First-principles data

When antimony interstitial migration in wurtzite GaN (q=-1) is calculated with r²SCAN (remark: In r2SCAN a form with the displaced host atom further from the guest, or the host further rearranged, lies up to 0.3 eV below the lowest compact form; this method missed its lab check), the migration barrier (within the (0 0 1) plane) is 2.16 eV. We ran r2SCAN on a learned potential's paths on $\mathrm{V_{Li}}$ migration in NbLi$_{3}$O$_{4}$ [I$\bar{4}$3m, #217] (ion charge: 1, path: the easiest) and found that its migration barrier is 0.54 eV. We ran CCSD(T) embedded in RPA+ on Cr migration by the interstitial mechanism in Ga2O3 (β-phase, charge +3, unpaired electrons: 3) (remark: In r2SCAN a form with the displaced host atom further from the guest, or the host further rearranged, lies up to 0.3 eV below the lowest compact form; By the program's test, r2SCAN's top is a crossing of two electronic states, and not a smooth saddle; this method missed its lab check) and found that its migration barrier (along [0 0 1]) is 1.43 eV. When potassium interstitial migration in zinc-blende GaP [F$\bar{4}$3m, #216] (q=+1) is calculated with HSE, the migration barrier (in all three dimensions) is 1.20 eV.